Calculated properties

AlCoNiRh [Pmmm] by rVV10 → density of states N(E) averaged over approximately EF ± 0.4 eV 1.295 states/eV per atom, spin polarisation near the Fermi level -45.12 %, largest on-site spin moment 1.531 μ_B